Simulation summary

Within LAK on r2SCAN geometries, an O atom (bonded to 1 Ga and 2 Zn; to 1 In, 1 Ga and 1 Zn without the defect; 3.63 Å from the defect) at interstitial H (charge -1; as a hydroxyl; nearest metals Zn at 2.5 Å, Ga at 2.8 Å, In at 2.9 Å, Zn at 3.0 Å and Ga at 3.1 Å) in a-InGaZnO₄ (cooling rate 270 K/ps) (remark: such values missed their lab check; a learned potential made the glass; metals trap two of the electrons, and in HSE06 such forms are almost never as stable as charge +1; includes a lasting rearrangement of the glass; the sign means little, as η is near 1) is found to have a ¹⁷O quadrupole coupling C_Q (eQV_zz/h) of -4.61 MHz. Within ωB97M-V//r2SCAN+rVV10 with a CCSD(T) cluster correction, the reaction O-H* + O-AlCl2* → (O)2AlCl* + HCl (later ligand exchange; following O-H* + AlCl3 → O-AlCl2* + HCl; the grafted Al is bonded to one O and one OH of the surface) on α-cristobalite SiO₂(101) with 4.9 single Si-OH groups per nm² (A = 1.63 nm² per surface cell) (remark: r2SCAN+rVV10 missed its lab check on barriers; a lower path may exist) is found to have a ΔE‡ of 1.32 eV, a reverse barrier height with respect to the products in their adsorbed state of 0.11 eV and an E_a,overall incl. desorption (largest energy increase from any state to a later one) of 1.38 eV. Within rev-vdW-DF2, the ligand-elimination step Mo(OH)* + H* → Mo* + H₂O* on Mo(110) (remark: the saddle is only one stage's, and another may be higher; DFT didn't follow the whole path) is found to have a stretched Mo-O bond length in the TS geometry (bond breaking) of 2.20 angstrom, a length of the forming O-H bond in the transition state of 1.27 angstrom, an imaginary frequency of the transition state (magnitude, rigid slab) of 1292 1/cm, a net QTAIM charge on the adsorbate in the transition state of -0.23 e and a change in forward activation energy on including zero-point energy of -0.07 eV. Within r2SCAN+rVV10, a freestanding (011)-oriented HfO₂ thin film 8 cation layers thick, cut from the ferroelectric orthorhombic Pca2_1 phase (polar along c, each face carrying 1 H₂O per 37 Å² cell, with 1 H⁺ fewer on the positive face and 1 more on the negative face) (remark: not checked against measurements) is found to have an effective coordination number in cation layer 1, counted from the positively polarized surface of 5.6, an effective coordination number in cation layer 2, counted from the positively polarized surface of 6.5, an effective coordination number in cation layer 3, counted from the positively polarized surface of 6.8, an effective coordination number in cation layer 4, counted from the positively polarized surface of 6.7, an effective coordination number in cation layer 5, counted from the positively polarized surface of 6.8 and an effective coordination number in cation layer 6, counted from the positively polarized surface of 6.7. A surface Ru atom (bonded to 9 Ru, and to F of the adsorbate; level with the adsorbate-free surface's top heavy atom) beside intact adsorbed SiMe3F on Ru(0001) (clean surface) (adsorbed at an areal density of 0.99/nm²) was studied in r2SCAN ΔSCF on r2SCAN+rVV10 geometries (remark: its lab check passed, but had no case like this; at best metastable, as a reacted form is lower), where its Fermi-referenced Ru 3d5/2 XPS binding energy calibrated to a single measured peak equals 279.74 eV, its ΔBE(Ru 3d5/2) vs. the substrate peak equals -0.26 eV, its initial-state Ru 3d5/2 chemical shift referenced to the substrate signal equals -0.19 eV and its final-state relaxation term in BE(Ru 3d5/2) − BE(substrate Ru 3d5/2) equals -0.07 eV. Within r2SCAN+rVV10, the band of the O-H stretch of OH bonded to two Al (the lower in wavenumber of 2 such; one mode per cell) at the reacting site before the step O-H* + SiMe3(NMe2) → O-SiMe3* + HNMe2 on hydroxylated α-Al₂O₃(0001) slab bearing 15.3 bridging OH per square nanometer of surface (in-plane cell area of 1.4 nm²) (remark: such values missed their lab check in r2SCAN+rVV10) is found to have a harmonic frequency ω of 3806 1/cm, an anharmonic frequency (Morse estimate) of 3619 1/cm and a harmonic band position after H → D exchange of 2769 1/cm. the gas-phase dissociative ionization e⁻ + AlH(tBu) → Al(tBu) + H⁺ + 2 e⁻ was studied in PBE0-D3(BJ)//ωB97X-D3(BJ) (remark: not checked against measurements), where its minimum energy thermochemically required for the reaction at 0 K equals 15.67 eV. H2 adsorbed on 2×1-reconstructed Si(100) with both atoms of each dimer terminated by one H apiece (A = 1.18 nm² per cell) was studied in HSE06-D3(BJ)//r2SCAN+rVV10 (remark: not checked against measurements), where its non-dissociative adsorption energy (negative if bound) equals -0.08 eV.